Computed values

Calculations on Zn3BeS4 [No. 156] with PET-OMAD-S (machine-learned potential) (remark: without LO-TO splitting) yield a top optical phonon of 583 cm⁻¹.